Task: estimate the result of a mean-field microkinetic model on r2SCAN+rVV10//rev-vdW-DF2 (worse than guessing on published processes) for Ni thermal ALD on Ni(111) with NiCl2 as the precursor and B2H6 as the co-reactant (doses: 10 Pa for 2 s then 100 Pa for 10 s, with 5 s purges) (remark: this model missed its lab check; growth may be false or begin too cold, as the functionals may put it too far downhill; saturation is unsure, as dense layers rebuild the surface; self-limited growth, with solid Ni2B favoured).
Answer: net Ni atom uptake per ALD cycle at 100 °C 11 atoms/nm²